HSE06-D3(BJ)//r2SCAN+rVV10 gives the etch step (*O)SiF3 + ClF3(g) → *OClF2 + SiF4(g) (ClF3 breaking the last Si-O back bond; once the site has reacted with 1 HF) on α-quartz SiO₂(0001) at a coverage of 9.7 F nm⁻² (lateral cell size: 1.44 nm²) (remark: not checked against measurements; a better way to the gas may need less) a desorption energy of the gaseous product of 0.17 eV.